DFT results

1. Sn3SrBa2O9 (space group #12), fixed Ba2SrTi3O9 cell: DFT (PBEsol) calculated band gap E_g 2.45 eV
2. CO2 (space group R-3c), at 4 GPa: rVV10 calculated band gap E_g 6.57 eV
3. Al5Cu2NiCo2 (space group #8), fixed Ru2NiCu2Al5 cell: HSE06 hybrid DFT calculated band gap E_g 0.00 eV
4. BiLu2O2 (space group #139), at a pressure of 16 GPa: LAK calculated band gap E_g 0.00 eV; vs observed: BiLu2O2 (ThCr2Si2 type, I4/mmm) at ambient pressure: band gap = 0 eV (a metal, no gap)
5. PtFe2Mn3 (space group #156): HSE06 hybrid DFT (remark: not the ground state) calculated band gap E_g 0.00 eV
6. NiSi2P3 (space group #8), ordered variant in Imm2: r2SCAN+rVV10 calculated band gap E_g 0.00 eV
7. CuCo3 (space group #187), +1.6% (0001) biaxial strain: DFT-LDA calculated band gap E_g 0.00 eV
8. GaAlPAs (space group Pmm2): DD-RSH-CAM calculated band gap E_g 1.88 eV
9. GaCoLuO4 (space group #8), at a pressure of 6 GPa: HSE06 hybrid DFT calculated band gap E_g 3.07 eV
10. rutile vanadium dioxide, -1.2% uniaxial strain parallel to [110]: vdW-DF-cx calculated band gap E_g 0.00 eV; vs observed: unstrained VO2 (monoclinic): band gap = 0.7 eV (semiconducting phase below 68 C)
11. molybdenum hexafluoride (MoF6) (space group #148), fixed ReF6 cell: r2SCAN+D3(BJ) calculated band gap E_g 4.59 eV
12. AlGa4InN6 (space group #143), -0.5% uniaxial strain parallel to [0001]: WC calculated band gap E_g 1.74 eV
13. Ni2Mg2Si3 (space group #12), +1% uniaxial strain parallel to [100]: r2SCAN meta-GGA calculated band gap E_g 0.00 eV
14. Ti3Ge2SiN8 (space group #160): HSE06 hybrid DFT calculated band gap E_g 0.61 eV
15. MnCdSSe (space group #25), antiferromagnetic order between adjacent (110) planes: SCAN+rVV10 calculated band gap E_g 1.36 eV
16. B2SbAs (space group #8), +1% uniaxial strain parallel to [100]: evGW0@r2SCAN calculated band gap E_g 1.25 eV